HSE run on F₃ISn₂ (Cmcm) finished: calculated least direct gap = 3.45 eV
GGA-PBE run on lithium auride (F4̄3m) finished: calculated least direct gap = 2.01 eV